Q: What does r²SCAN, against HSE06's band edges give for an interstitial Cl atom (Cl$_{i}$) in N$_{9}$PRaSi$_{5}$ (Cm)?
A: The donor ionisation energy (E$_{C}$ − E$_{D}$) is 2.79 eV, the acceptor level position above E$_{v}$ is 2.52 eV and the ionization energy of the deepest defect level, measured from the nearer band edge is 2.52 eV.

Q: What does r²SCAN, against HSE06's band edges give for the F vacancy (V$_{F}$) in ErFO (Pnma) (remark: 4f levels left out)?
A: The donor ionisation energy (E$_{C}$ − E$_{D}$) is 2.42 eV, the acceptor level position above E$_{v}$ is 5.44 eV and the ionization energy of the deepest defect level, measured from the nearer band edge is 2.42 eV.

Task: estimate the r²SCAN, against HSE06's band edges result for a Zr atom occupying a Ta lattice site (Zr$_{Ta}$) in O$_{5}$Ta$_{2}$ (Fm$\bar{3}$m).
Answer: donor ionisation energy (E$_{C}$ − E$_{D}$) 3.57 eV, acceptor level position above E$_{v}$ 1.14 eV and ionization energy of the deepest defect level, measured from the nearer band edge 1.14 eV

Q: What does r²SCAN+rVV10, against HSE06's band edges give for an interstitial H atom (H$_{i}$) in AsCa$_{3}$Sb (Pnma)?
A: The donor ionisation energy (E$_{C}$ − E$_{D}$) is 1.17 eV, the acceptor level position above E$_{v}$ is 0.48 eV, the ionization energy of the deepest defect level, measured from the nearer band edge is 0.48 eV and the formation energy of H_i⁺ at the VBM is 0.59 eV.

Q: What does r²SCAN, against HSE06's band edges give for an interstitial H atom (H$_{i}$) in MgTe$_{2}$Zn (I$\bar{4}$2d)?
A: The donor ionisation energy (E$_{C}$ − E$_{D}$) is 1.50 eV, the acceptor level position above E$_{v}$ is 1.22 eV, the ionization energy of the deepest defect level, measured from the nearer band edge is 1.22 eV and the formation energy of H_i⁺ at the VBM is 0.84 eV.

Q: What does r²SCAN, against HSE06's band edges give for an interstitial H atom (H$_{i}$) in Al$_{2}$As$_{4}$Li$_{2}$Si (Pnma)?
A: The donor ionisation energy (E$_{C}$ − E$_{D}$) is 0.57 eV, the acceptor level position above E$_{v}$ is 1.09 eV, the ionization energy of the deepest defect level, measured from the nearer band edge is 0.57 eV and the formation energy of H_i⁺ at the VBM is 0.47 eV.

Q: What does r²SCAN+rVV10, against HSE06's band edges give for a P atom occupying a S lattice site (P$_{S}$) in NaS$_{2}$Sm (R$\bar{3}$m) (remark: 4f levels left out)?
A: The donor ionisation energy (E$_{C}$ − E$_{D}$) is 2.51 eV, the dopant acceptor level above the VBM is 1.30 eV and the ionization energy of the deepest defect level, measured from the nearer band edge is 1.30 eV.

Task: estimate the r²SCAN, against HSE06's band edges result for Cd on La's site in La4Mg3W3O18 (C2).
Answer: donor ionisation energy (E$_{C}$ − E$_{D}$) 2.92 eV, Cd acceptor transition level relative to the VBM 1.26 eV and ionization energy of the deepest defect level, measured from the nearer band edge 1.26 eV

Task: estimate the r²SCAN, against HSE06's band edges result for interstitial Li in Bi2Ti2O7 (Ima2).
Answer: donor ionisation energy (E$_{C}$ − E$_{D}$) 0.41 eV and ionization energy of the deepest defect level, measured from the nearer band edge 0.41 eV

Q: What does r²SCAN+rVV10, against HSE06's band edges give for a C atom occupying a N lattice site (C$_{N}$) in w-BN?
A: The donor ionisation energy (E$_{C}$ − E$_{D}$) is 6.47 eV, the acceptor level position above E$_{v}$ is 1.18 eV and the depth of the deepest energy level introduced by carbon is 1.18 eV.

Task: estimate the r²SCAN, against HSE06's band edges result for an interstitial H atom (H$_{i}$) in Al$_{2}$S$_{4}$Te (I4/m).
Answer: donor ionisation energy (E$_{C}$ − E$_{D}$) 1.13 eV, acceptor level position above E$_{v}$ 1.44 eV, ionization energy of the deepest defect level, measured from the nearer band edge 1.13 eV and formation energy of H_i⁺ at the VBM 0.28 eV

Task: estimate the r²SCAN, against HSE06's band edges result for interstitial Cl in Be2SiO4 (R-3).
Answer: donor ionisation energy (E$_{C}$ − E$_{D}$) 5.84 eV

Task: estimate the r²SCAN, against HSE06's band edges result for a P atom occupying a S lattice site (P$_{S}$) in S$_{2}$Sc$_{2}$Se (Immm).
Answer: donor ionisation energy (E$_{C}$ − E$_{D}$) 1.52 eV, ionization energy of the deepest defect level, measured from the nearer band edge 0.62 eV, acceptor level position above E$_{v}$ 0.62 eV, defect capture barrier E$_{b}$ (classical) 0.60 eV and peak position of the acceptor luminescence band 1.05 eV

Task: estimate the r²SCAN+rVV10, against HSE06's band edges result for a Pd atom occupying an Ag lattice site (Pd$_{Ag}$) in Ag$_{3}$LaS$_{6}$Sb$_{2}$ (R3).
Answer: donor ionisation energy (E$_{C}$ − E$_{D}$) 1.89 eV, acceptor level position above E$_{v}$ 0.38 eV, ionization energy of the deepest defect level, measured from the nearer band edge 0.38 eV, peak position of the acceptor luminescence band 0.93 eV and defect capture barrier E$_{b}$ (classical) 0.31 eV

Q: What does r²SCAN, against HSE06's band edges give for a Mg atom occupying a Lu lattice site (Mg$_{Lu}$) in Lu$_{3}$S$_{6}$Y (Fdd2)?
A: The donor ionisation energy (E$_{C}$ − E$_{D}$) is 2.24 eV, the dopant acceptor level above the VBM is 0.50 eV and the ionization energy of the deepest defect level, measured from the nearer band edge is 0.50 eV.

Q: What does r²SCAN+rVV10, against HSE06's band edges give for interstitial H in π-SnSe (P213)?
A: The donor ionisation energy (E$_{C}$ − E$_{D}$) is 0.68 eV, the acceptor level position above E$_{v}$ is 0.93 eV, the ionization energy of the deepest defect level, measured from the nearer band edge is 0.68 eV and the formation energy of H_i⁺ at the VBM is 0.73 eV.

Q: What does r²SCAN, against HSE06's band edges give for a N atom occupying an O lattice site (N$_{O}$) in beta-B$_{3}$O$_{5}$Tl?
A: The donor ionisation energy (E$_{C}$ − E$_{D}$) is 4.74 eV, the dopant acceptor level above the VBM is 2.37 eV and the ionization energy of the deepest defect level, measured from the nearer band edge is 2.37 eV.

Q: What does r²SCAN+rVV10, against HSE06's band edges give for an interstitial H atom (H$_{i}$) in AlI$_{5}$NbSe$_{2}$ (C2/m)?
A: The donor ionisation energy (E$_{C}$ − E$_{D}$) is 1.69 eV, the acceptor level position above E$_{v}$ is 0.29 eV, the ionization energy of the deepest defect level, measured from the nearer band edge is 0.29 eV and the formation energy of H_i⁺ at the VBM is 1.39 eV.

Q: What does r²SCAN+rVV10, against HSE06's band edges give for Ge at the As position in LiAl2AsS2 (I-4m2, #119)?
A: The donor ionisation energy (E$_{C}$ − E$_{D}$) is 2.24 eV, the acceptor level position above E$_{v}$ is 1.27 eV, the ionization energy of the deepest defect level, measured from the nearer band edge is 1.27 eV, the peak position of the acceptor luminescence band is 1.11 eV and the defect capture barrier E$_{b}$ (classical) is 0.75 eV.

Q: What does r²SCAN+rVV10, against HSE06's band edges give for interstitial H in Mo3TeS5 (Cmc21)?
A: The donor ionisation energy (E$_{C}$ − E$_{D}$) is 0.23 eV, the acceptor level position above E$_{v}$ is 1.05 eV, the ionization energy of the deepest defect level, measured from the nearer band edge is 0.23 eV and the formation energy of H_i⁺ at the VBM is 1.12 eV.

Task: estimate the a hydrogen-like model (on r²SCAN's band mass) result for an interstitial Ag atom (Ag$_{i}$) in CdN$_{2}$Si (Pna2$_{1}$) (remark: a hydrogen-like estimate).
Answer: donor ionisation energy (E$_{C}$ − E$_{D}$) 0.04 eV

Q: What does r²SCAN, against HSE06's band edges give for the O vacancy (V$_{O}$) in AlO$_{6}$SbSr$_{2}$ (Fm$\bar{3}$m)?
A: The donor ionisation energy (E$_{C}$ − E$_{D}$) is 1.80 eV and the ionization energy of the deepest defect level, measured from the nearer band edge is 1.92 eV.

Q: What does r²SCAN+rVV10, against HSE06's band edges give for an interstitial H atom (H$_{i}$) in PdSSe (P2$_{1}$/c)?
A: The donor ionisation energy (E$_{C}$ − E$_{D}$) is 0.41 eV, the acceptor level position above E$_{v}$ is 0.42 eV, the ionization energy of the deepest defect level, measured from the nearer band edge is 0.41 eV and the formation energy of H_i⁺ at the VBM is 0.93 eV.

Task: estimate the r²SCAN, against HSE06's band edges result for an interstitial Cu atom (Cu$_{i}$) in 2H-CSi (P6$_{3}$mc).
Answer: donor ionisation energy (E$_{C}$ − E$_{D}$) 0.20 eV and ionization energy of the deepest defect level, measured from the nearer band edge 0.20 eV

Q: What does r²SCAN, against HSE06's band edges give for an interstitial Ag atom (Ag$_{i}$) in CaFe2O4-type CaGa$_{2}$O$_{4}$?
A: The donor ionisation energy (E$_{C}$ − E$_{D}$) is 0.50 eV, the ionization energy of the deepest defect level, measured from the nearer band edge is 1.47 eV and the acceptor level position above E$_{v}$ is 4.58 eV.

Q: What does r²SCAN+rVV10, against HSE06's band edges give for a Se atom occupying a Br lattice site (Se$_{Br}$) in AlBr$_{6}$Cl$_{2}$Pa (C2) (remark: relaxed again to a volume 11% smaller than its try's)?
A: The donor ionisation energy (E$_{C}$ − E$_{D}$) is 1.94 eV, the acceptor level position above E$_{v}$ is 1.76 eV, the ionization energy of the deepest defect level, measured from the nearer band edge is 1.38 eV and the defect capture barrier E$_{b}$ (classical) is 0.47 eV.

Task: estimate the r²SCAN, against HSE06's band edges result for an interstitial H atom (H$_{i}$) in CaPo (Fm$\bar{3}$m).
Answer: donor ionisation energy (E$_{C}$ − E$_{D}$) 1.27 eV, acceptor level position above E$_{v}$ 0.85 eV, ionization energy of the deepest defect level, measured from the nearer band edge 0.85 eV and formation energy of H_i⁺ at the VBM 1.35 eV

Q: What does r²SCAN, against HSE06's band edges give for a P atom occupying a S lattice site (P$_{S}$) in S$_{4}$SnSr$_{3}$ (I$\bar{4}$3m)?
A: The donor ionisation energy (E$_{C}$ − E$_{D}$) is 2.25 eV, the dopant acceptor level above the VBM is 0.65 eV and the ionization energy of the deepest defect level, measured from the nearer band edge is 0.65 eV.

Q: What does r²SCAN+rVV10, against HSE06's band edges give for an interstitial H atom (H$_{i}$) in La$_{4}$S$_{3}$Te$_{3}$ (Pmc2$_{1}$)?
A: The donor ionisation energy (E$_{C}$ − E$_{D}$) is 0.33 eV, the acceptor level position above E$_{v}$ is 0.41 eV, the ionization energy of the deepest defect level, measured from the nearer band edge is 0.33 eV and the formation energy of H_i⁺ at the VBM is 0.67 eV.

Q: What does r²SCAN, against HSE06's band edges give for an interstitial H atom (H$_{i}$) in As$_{4}$BGa$_{3}$ (Pmn2$_{1}$)?
A: The donor ionisation energy (E$_{C}$ − E$_{D}$) is 1.18 eV, the acceptor level position above E$_{v}$ is 0.25 eV, the ionization energy of the deepest defect level, measured from the nearer band edge is 0.25 eV and the formation energy of H_i⁺ at the VBM is 1.69 eV.

Task: estimate the r²SCAN+rVV10, against HSE06's band edges result for an interstitial H atom (H$_{i}$) in Na$_{3}$OSb (Cmc2$_{1}$).
Answer: donor ionisation energy (E$_{C}$ − E$_{D}$) 0.83 eV, acceptor level position above E$_{v}$ 0.59 eV, ionization energy of the deepest defect level, measured from the nearer band edge 0.59 eV and formation energy of H_i⁺ at the VBM 0.83 eV

Q: What does r²SCAN, against HSE06's band edges give for an interstitial H atom (H$_{i}$) in Be$_{3}$Cu$_{2}$Hg$_{2}$SiTe$_{8}$ (C2)?
A: The donor ionisation energy (E$_{C}$ − E$_{D}$) is 0.49 eV, the acceptor level position above E$_{v}$ is 0.16 eV, the ionization energy of the deepest defect level, measured from the nearer band edge is 0.16 eV and the formation energy of H_i⁺ at the VBM is 1.37 eV.